Computed values

| Compound | System | Theory | Remark | Quadrupole coupling C_Q of ¹⁷O [MHz] |
|---|---|---|---|---|
| a-InGaO (In:Ga = 1:2) | O atom (bonded to 1 In and 2 Ga; to 3 Ga without the defect; 1.69 Å from the defect) at an O vacancy with one H 4.3 Å away (charge +1; as H on metal; the missing O was bonded to 1 In and 2 Ga; the metals nearest to the vacant site are Ga at 1.9 Å, In at 2.0 Å, Ga at 2.3 Å, In at 2.9 Å and Ga at 3.5 Å) | LAK on r²SCAN geometries | such values missed their lab check; a learned potential made the glass | 5.66 |
| a-GaZnO (Ga:Zn = 1:1) | O atom (bonded to 2 Ga and 1 Zn; 3.62 Å from the defect) at an O vacancy holding two H (charge +2; as one H on metal and a hydroxyl; the missing O was bonded to 2 Ga and 1 Zn; nearest metals Zn at 1.7 Å, Ga at 1.8 Å, Ga at 3.0 Å, Ga at 3.1 Å and Ga at 3.6 Å) | LAK on r²SCAN geometries | such values missed their lab check; a learned potential made the glass; includes a lasting rearrangement of the glass | 5.81 |
| amorphous In-Ga-Zn oxide (In:Ga:Zn = 2:3:1) | O atom (bonded to 1 In and 2 Ga; 2.75 Å from the defect) at an O vacancy holding one H (charge -1; as H on metal; the missing O was bonded to 2 In, 1 Ga and 1 Zn; nearest metals In at 1.7 Å, Zn at 2.2 Å, Ga at 2.3 Å, In at 3.1 Å and Ga at 3.4 Å) | LAK on r²SCAN geometries | such values missed their lab check; a learned potential made the glass; it may ionize in a larger cell; metals trap two of the electrons, and in HSE06 such forms are almost never as stable as charge +1 | 4.82 |
| amorphous Ga-Zn oxide (Ga:Zn = 1:2) | O atom (bonded to 4 Zn at 1.93 to 2.26 Å), defect-free, quenched sample 4 | r²SCAN with semicore states | such values missed their lab check; a learned potential made the glass | 3.83 |